When InGaTe5 (Cmc21) is calculated with HSE06+D3(BJ) (remark: doubtful: it includes the strain energy of another functional's geometry), the ΔE_mix vs. Cc In2Te5 and Cc Ga2Te5 is 12.40 meV atom⁻¹.